Simulation summary

AuLaN [No. 139] by DFT-r2SCAN → valence-band separation Ev1 − Ev2 0.46 eV
Co4Ga11Mg [No. 10] by DFT-r2SCAN → Co 3d electron count per atom (filled states) 8.0, occupied Co 3d band center relative to the Fermi level -2.12 eV, Ga 4s electron count per atom (filled states) 1.1, occupied Ga 4s band center relative to the Fermi level -6.62 eV, Ga 4p electron count per atom (filled states) 2.1, occupied Ga 4p band center relative to the Fermi level -4.14 eV
C5H8ClN5O6 [P-1] by r2SCAN+rVV10 → energy above the convex hull 415 meV atom⁻¹, atomisation energy per atom 4.36 eV per atom, density 1.99 g/cm^3
Al2Cu4TiV [No. 123] by DFT-r2SCAN → magnetic moment per atom 0.00 μ_B/atom
Al3Hf3Pd2Rh [No. 189] by DFT-r2SCAN → interband imaginary permittivity ε″ at 0.5 eV 23, interband imaginary permittivity ε″ at 0.75 eV 43, interband imaginary permittivity ε″ at 1 eV 20, interband imaginary permittivity ε″ at 1.25 eV 18, interband imaginary permittivity ε″ at 1.5 eV 22, interband imaginary permittivity ε″ at 2 eV 30
AgPt2Sr2 [No. 15] by DFT-r2SCAN → unscreened plasma energy of the conduction electrons 3.29 eV, lowest principal unscreened plasma frequency 2.64 eV, solar absorptance of an opaque sample 51 %, visible transmittance T_vis at a film thickness of 10 nm 35 %, width of the hyperbolic region 0.00 eV, average interband ε₂ between 800 and 2500 nm 23
YHfPd4Al2 [P-6m2] by DFT-r2SCAN → bulk modulus B 133 GPa
Cl4Rb2Sr [No. 55] by r2SCAN+rVV10 → minimum strontium–chlorine bond distance d_min 2.84 angstrom, minimum rubidium–chlorine bond distance d_min 3.22 angstrom
Sr2CuRuO6 [I4/m] by r2SCAN+U → magnitude of the Cu quadrupole coupling constant 94.6 MHz, highest NQR transition frequency for Cu 47.3 MHz, main component Vzz of the EFG tensor at Ru -5.94 ×10²¹ V/m², quadrupole asymmetry parameter for ruthenium 0.00, magnitude of the Ru quadrupole coupling constant 66.0 MHz, highest NQR transition frequency for Ru 19.8 MHz
GeNTe [No. 12] by r2SCAN+rVV10 → Ge 4s electron count per atom (filled states) 1.9, centroid of the occupied Ge 4s PDOS (E_VBM = 0) -7.64 eV, Ge 4p electron count per atom (filled states) 2.0, centroid of the occupied Ge 4p PDOS (E_VBM = 0) -3.49 eV, N 2p electron count per atom (filled states) 3.0, centroid of the occupied N 2p PDOS (E_VBM = 0) -7.93 eV
Ba2OS [No. 62] by r2SCAN+rVV10 → valence-band separation Ev1 − Ev2 0.00 eV
NSiV3 [No. 63] by DFT-r2SCAN → perceptual lightness L* 82, CIELAB red-green coordinate a* 1, yellowness (b*) 8, C*ab 8